Computed values

Task: estimate the PBEsol result for a film, in (100) orientation, of YInGaN3 (yttrium indium gallium nitride) (about 11 Å thick, orientation given in the ordered crystal's axes, with phosphorus in place of the outermost nitrogen).
Answer: mean distance to the nearest neighbour 2.102 Å, height between the outermost atoms 10.59 Å and distance from a replaced site to the nearest atom of the rest of the film 2.312 Å